Simulation summary

At the RPBE//rev-vdW-DF2 level, the reaction Cu(hfac)(vtms)* + H* → Cu(vtms)* + Hhfac* on Cu(111) (Hhfac: hexafluoroacetylacetone (enol), hfac: hexafluoroacetylacetonate, vtms: vinyltrimethylsilane, SiC5H12) (remark: this method puts whole depositions too far uphill) shows a reaction energy (each species adsorbed separately) of -0.31 eV.
At the r2SCAN+rVV10//rev-vdW-DF2 level, CH$_{3}$CH(CH$_{3}$)NC(CH$_{2}$)NC(CH$_{2}$)CH$_{3}$(ads) → CH$_{3}$C(CH$_{2}$)NC(CH$_{2}$)NC(CH$_{3}$)CH$_{3}$(ads) + H(ads) on Al/Cu-terminated η2-CuAl(001) in the b < c < a axis setting (remark: not checked against measurements) shows a reaction energy (each species adsorbed separately) of 0.66 eV.
At the optB88-vdW//rev-vdW-DF2 level, N$_{2}$O(ads) → N$_{2}$(ads) + O(ads) on Mo(110) at a CH$_{2}$CHCHCH$_{2}$ precoverage of 1.8 nm⁻² (cell cross-section 1.12 nm^2) (remark: not checked against measurements; the layer rearranges into a higher form than its reference, and a lower one may exist; an adsorbed state may be short-lived; it may split as it lands; the layer has a lower arrangement that the search missed) shows a reaction energy (each species adsorbed separately) of -3.28 eV.
At the rev-vdW-DF2 level, the reaction Mo(Cp)* → Mo* + (Cp)* on Si-terminated Mo5Si3(110) (remark: this method puts whole depositions too far uphill) shows a reaction energy (each species adsorbed separately) of 2.59 eV.
According to r2SCAN+rVV10, the reaction P-O + CH3OH → P-OCH3 + H-O of one molecule with one P-O bond in P-doped amorphous SiO2 (PSG) with eight Si atoms for every P atom (simulation cell Si$_{32}$P$_{4}$O$_{74}$) (lowest of all such bonds tested) (remark: this method missed its lab check on reaction energies; the glass is a bond-switching model) has a reaction energy (from the free gas and the empty glass, negative if favourable) of -0.93 eV.
At the RPBE//rev-vdW-DF2 level, the reaction CH3N(CH3)CH2C(CH3)O* → CH3CCH2N(CH3)CH3* + O* on Al-terminated Ni2Al3(10-11) (remark: not checked against measurements) shows a reaction energy (each species adsorbed separately) of -1.37 eV.
According to PBE0-D3(BJ) on r2SCAN+rVV10 geometries, the reaction Si-H + H2 → Si-H + H2 of one molecule with one Si-H bond in SiN:H (Si-rich, amorphous, H content 13 at.%, model Si$_{52}$N$_{56}$H$_{16}$) (at one 1.5 Å bond picked for a low transition state, with the attacked Si bonded to 1 H, 1 N and 2 Si, and the leaving H to 1 Si) (remark: the same calculation in r2SCAN+rVV10 missed its lab check on reaction energies; the glass is a bond-switching model; an exchange, so it measures only a rearrangement of the glass; the search may have missed a lower form) has a reaction energy (from the free gas and the empty glass, with the by-product removed to the gas, negative if favourable) of 0.00 eV.
At the r2SCAN+rVV10 level, the ligand transfer F* + TiCl4 → Cl* + TiFCl3, which hands Cl to a top Mg atom (originally bonded to 5 F) on MgF$_{2}$(110) surface (1.58 nm^2 surface supercell) (remark: not checked against measurements; the ligand ends on another atom) shows a reaction energy (from the separated reactants to the separated products) of 0.14 eV.
At the RPBE//rev-vdW-DF2 level, the reaction ZrBr4* + AlCl2* → AlBrCl2* + ZrBr3* on Al-terminated D023-ZrAl3(110) (remark: this method puts whole depositions too far uphill) shows a reaction energy (each species adsorbed separately) of 0.34 eV.
According to RPBE//r2SCAN+rVV10, the reaction Br* + H* → HBr(g) (recombinative desorption) at two top atoms that face each other across a trough (Ge-Br and Ge-H) on Si(110) with H termination away from the reaction site (periodic surface cell, 1.25 nm²) (remark: not checked against measurements) has a reaction energy (to the separated products) of 1.96 eV.
At the optB88-vdW//rev-vdW-DF2 level, CH$_{3}$CH(CH$_{3}$)NH(a) → CH$_{3}$CH(CH$_{3}$)N(a) + H(a) on the Al-terminated (100) face of NiAl (remark: not checked against measurements) shows a reaction energy (each species adsorbed separately) of 0.17 eV.
According to RPBE//r2SCAN+rVV10, the etch step (*Si)2SiBr2 + H(g) → (*Si)SiHBr2 + *Si• (H• breaking the Si-Si back bond; once the site has reacted with 1 Br2) on Si(100)-(2×1):Br with one Br on each dimer atom (1.18 nm^2 surface supercell) (remark: not checked against measurements; includes the strain of a crowded layer; one ligand starts as a bridge to another atom; other bonds change too) has a reaction energy (from the separated reactants to the product, at the best site found) of -2.11 eV.
At the r2SCAN+rVV10//rev-vdW-DF2 level, the surface reaction SiH$_{2}$I$_{2}$* → SiH$_{2}$I* + I* on silicon-terminated tetragonal MoSi$_{2}$(112) precovered with 2.4 (CH$_{3}$)$_{3}$CN/nm² (cell cross-section 1.65 nm^2) (remark: not checked against measurements) shows a reaction energy (each species adsorbed separately) of -1.22 eV.
According to ωB97M-V//r2SCAN+rVV10, the ligand transfer F* + CH3COCl → Cl* + CH3COF, which hands Cl to a top Al atom (originally bonded to 3 O and 3 F) on (0001) surface of fluorinated α-Al$_{2}$O$_{3}$, 15.3 F atoms/nm² (1.37 nm^2 surface supercell) (remark: not checked against measurements; a surface atom is also pulled from its site; the product has a lower form) has a reaction energy (from the separated reactants to the separated products) of 2.52 eV and a desorption energy of the gaseous product of 0.53 eV.
According to rev-vdW-DF2//r2SCAN+rVV10, the reaction O-Zr(C5H5)(NMe2)2* + O → O-Zr(C5H5)(NMe2)(NMeCH2)* + OH (hydrogen abstraction by a radical; following O-H* + ZrCp(NMe2)3 → O-Zr(C5H5)(NMe2)2* + HNMe2; the grafted Zr is bonded to one O of the surface) on α-cristobalite SiO$_{2}$(101) at a hydroxyl coverage of 4.9 nm⁻² (one OH per silanol Si) (slab area 1.63 nm² per cell) (remark: not checked against measurements) has a reaction energy (from the separated reactants to the separated products) of -0.77 eV.
At the optB88-vdW//rev-vdW-DF2 level, the reaction CCHCHCHC* → CHCHCHC* + C* on Pt(111) (remark: not checked against measurements) shows a reaction energy (each species adsorbed separately) of 0.72 eV.
At the r2SCAN+rVV10//rev-vdW-DF2 level, WO(C$_{6}$H$_{6}$)* dissociation into WO* and C$_{6}$H$_{6}$* on W(110) (remark: this method puts whole depositions too far uphill; an adsorbate's ring lies on the surface, and has nearly left its metal) shows a reaction energy (each species adsorbed separately) of 0.59 eV.
At the rev-vdW-DF2 level, the reaction Rh(cod)(Cp)* + O* → Rh(Cp)* + cyclo[CH(O)CH2CH2CHCHCH2CH2CH]* on Rh(211) (cod: 1,5-cyclooctadiene) (remark: this method puts whole depositions too far uphill; an adsorbate's ring lies on the surface, and has nearly left its metal) shows a reaction energy (each species adsorbed separately) of -0.80 eV.
At the r2SCAN+rVV10//rev-vdW-DF2 level, the elementary step CHCHCHCHCCH$_{2}$C* + * → CHCCHCHCCH$_{2}$C* + H* on Ir(100) (remark: not checked against measurements) shows a reaction energy (each species adsorbed separately) of -0.70 eV.
At the rev-vdW-DF2 level, the reaction HfCp(NH)* + H* → Hf(NH)* + CpH* on Hf/N-terminated HfN(100) (remark: this method puts whole depositions too far uphill) shows a reaction energy (each species adsorbed separately) of 1.63 eV.
According to RPBE//rev-vdW-DF2, the reaction SiBr2N(CH3)2* → SiBrN(CH3)2* + Br* on Si-terminated HfSi(210) (axes b < c < a) (remark: not checked against measurements; a bond is so stretched that an adsorbate may be little more than its pieces) has a reaction energy (each species adsorbed separately) of -1.04 eV.
At the r2SCAN+rVV10 level, the reaction Zn-O + HF → Zn-F + H-O of one molecule with one Zn-O bond in Zn$_{2}$SiO$_{4}$ glass (for cleavage of one typical Zn–O bond of length 2.09 Å, Zn center bound to 4 O, departing O bound to 1 Si and 3 Zn, angles at O of 89°, 104° and 121° to the bond) (remark: this method missed its lab check on reaction energies; a learned potential made the glass; other bonds change too; the search is unsure in glasses with a metal; the molecule falls apart with no barrier) shows a reaction energy (from the free gas and the empty glass, negative if favourable) of 0.32 eV.
According to rev-vdW-DF2, the reaction iPr-dad* → CH3CH(CH3)NCHCH* + CH3CH(CH3)N* on Ni/Si-terminated NiSi(010) (axes b < a < c) (iPr-dad: 1,4-diisopropyl-1,4-diazabutadiene) (remark: not checked against measurements) has a reaction energy (each species adsorbed separately) of -0.95 eV.
At the rev-vdW-DF2 level, the fragmentation of surface-bound SiH$_{3}$CH$_{3}$ into CH$_{3}$ and SiH$_{3}$ adsorbates on Si-terminated Mo$_{3}$Si(110) after preadsorption of 7.4 × 10¹⁴ Br atoms/cm² (cell cross-section 1.35 nm^2) (remark: not checked against measurements; the layer rearranges into a higher form than its reference, and a lower one may exist; an adsorbed state may be short-lived) shows a reaction energy (each species adsorbed separately) of 1.17 eV.